Calculated properties

formula & symmetry & system & functional & remark & result \\
\hline
In2 Ir1 Sr1 & Cmcm & - & r2SCAN+SOC & - & DOS near EF (about ±0.2 eV) 0.495 states/eV per atom \\
Y4AlSe2 & Cmcm & (110) surface, 7.6 Å film & HSE06 & - & DOS near EF (about ±0.2 eV) 0.503 states/eV per atom \\
Sc2Pt4AlGe & Amm2 & - & PBEsol & - & DOS near EF (about ±0.2 eV) 0.274 states/eV per atom; Voigt–Reuss–Hill shear modulus 62.45 GPa; aggregate Young's modulus Y (VRH) 166.9 GPa; VRH Poisson's ratio 0.336; longitudinal sound velocity vl (polycrystalline) 4.519 km/s; polycrystalline transverse sound velocity 2.244 km/s \\
(100)-oriented Sc2 Si3 surface & Fdd2 & 4.5 Å slab & MS1 & - & DOS near EF (about ±0.2 eV) 0.625 states/eV per atom \\
(100)-oriented Co5 Fe2 Ge1 surface & Pbam & 12.2 Å slab & HISS & - & DOS near EF (about ±0.2 eV) 0.171 states/eV per atom; degree of spin polarisation around EF 19.89 %; highest spin moment of any atom 3.338 Bohr magnetons \\
Ir2Ni & I4/mmm & (001) surface, 21.6 Å film & r²SCAN & - & DOS near EF (about ±0.2 eV) 1.223 states/eV per atom \\
Co6 Hf1 Zn5 & - & (010)-oriented film, slab thickness ca. 12 Å, Miller indices {110} in the underlying cubic lattice, In substitution at the outermost Zn positions & HSE06 & - & DOS near EF (about ±0.2 eV) 0.296 states/eV per atom \\
(10-10)-oriented Ir1 Pt1 Te6 surface & R-3 & 9.4 Å slab & PBEsol & - & DOS near EF (about ±0.2 eV) 0.516 states/eV per atom \\
(100)-oriented As1 Rh1 V1 surface & Pnma & 6.0 Å slab & PBEsol & - & DOS near EF (about ±0.2 eV) 0.715 states/eV per atom; highest spin moment of any atom 0.000 Bohr magnetons \\
ErAu4 & I4/m & - & PBEsol & - & DOS near EF (about ±0.2 eV) 1.639 states/eV per atom; degree of spin polarisation around EF -81.65 %; highest spin moment of any atom 2.608 Bohr magnetons \\
(110)-oriented Ga1 Ir2 W1 surface & P4/mmm & 10.0 Å slab & HSEsol+SOC & doubtful & DOS near EF (about ±0.2 eV) 0.423 states/eV per atom \\
(110)-oriented Hf2 In1 Mo1 surface & P4/mmm & 4.8 Å slab & r²SCAN & - & DOS near EF (about ±0.2 eV) 1.115 states/eV per atom \\
(100)-oriented Ge5 Y2 surface & Pmmn & 5.8 Å slab & r²SCAN & doubtful & DOS near EF (about ±0.2 eV) 0.611 states/eV per atom \\
(001)-oriented Co1 Mo5 Ta6 surface & Immm & 13.5 Å slab & PBEsol & - & DOS near EF (about ±0.2 eV) 0.841 states/eV per atom \\
Pt1 Si1 & - & (100)-oriented film, ca. 8 Å thick, outermost silicon exchanged for germanium & r²SCAN & - & DOS near EF (about ±0.2 eV) 0.394 states/eV per atom \\
MgRuO4 & - & (001) film, about 8 Å thick ({101} on the underlying tetragonal axes), with S for the outermost O & r²SCAN & - & DOS near EF (about ±0.2 eV) 0.364 states/eV per atom; degree of spin polarisation around EF 48.95 %; highest spin moment of any atom 1.210 Bohr magnetons \\
CaAg2Sn & Pmmn & - & r²SCAN & doubtful: it relaxed to a cell whose proportions differ from the given one's by over 8% & DOS near EF (about ±0.2 eV) 0.227 states/eV per atom \\
(100)-oriented Cu2 La3 Zn7 surface & C2/m & 8.8 Å slab & HSE06 & - & DOS near EF (about ±0.2 eV) 0.561 states/eV per atom \\
Ti3Ni5 & P4/mmm & (110) surface, 4.3 Å film & r2SCAN+rVV10 & - & DOS near EF (about ±0.2 eV) 0.933 states/eV per atom \\
BaSr2FeO5 & - & (010) film, about 12 Å thick (on the ordered crystal's own axes), with S for the outermost O & PBEsol & doubtful & DOS near EF (about ±0.2 eV) 0.330 states/eV per atom; degree of spin polarisation around EF -48.42 % \\
ScRu2Ga2 & P4/mbm & (100) surface, 10.6 Å film & r2SCAN+SOC & - & DOS near EF (about ±0.2 eV) 0.487 states/eV per atom \\
(101)-oriented Al3 Nb5 surface & I4/mcm & 4.5 Å slab & HSE06 & - & DOS near EF (about ±0.2 eV) 0.472 states/eV per atom \\
(110)-oriented Ir1 Pt1 Sc2 surface & P4/mmm & 4.5 Å slab & r2SCAN+SOC & doubtful & DOS near EF (about ±0.2 eV) 0.667 states/eV per atom \\
PtAl4Ge & P4/mmm & (101) surface, 3.4 Å film & r²SCAN & - & DOS near EF (about ±0.2 eV) 0.258 states/eV per atom \\
Ca1 Ir1 Sn1 & P-62m & - & r2SCAN+SOC & - & DOS near EF (about ±0.2 eV) 0.487 states/eV per atom \\
(111)-oriented Cd3 Zr1 surface & Pm-3m & 15.0 Å slab & PBEsol & - & DOS near EF (about ±0.2 eV) 0.788 states/eV per atom \\
La2Ir2Ni & Immm & (100) surface, 8.5 Å film & LDA & - & DOS near EF (about ±0.2 eV) 0.965 states/eV per atom \\
(100)-oriented Ge1 Pt2 Sr1 Zn1 surface & I-4m2 & 10.8 Å slab & PBEsol & - & DOS near EF (about ±0.2 eV) 0.481 states/eV per atom \\
Mg3RuRh2Sn3 & P-62m & (10-10) surface, 19.5 Å film & HSE06 & - & DOS near EF (about ±0.2 eV) 0.378 states/eV per atom \\
CaCo2P2 & - & (100) film, about 8 Å thick (on the ordered crystal's own axes), with Sr for the outermost Ca & PBEsol & - & DOS near EF (about ±0.2 eV) 0.803 states/eV per atom \\
(0001)-oriented Co3 Ge2 Zn2 surface & R-3m & 19.3 Å slab & rVV10 & - & DOS near EF (about ±0.2 eV) 0.620 states/eV per atom \\
Ni1 Pt3 W1 & - & (010)-oriented film, ca. 14 Å thick, in the ordered crystal's own setting, outermost Pt sites occupied by Au & r²SCAN & - & DOS near EF (about ±0.2 eV) 0.781 states/eV per atom \\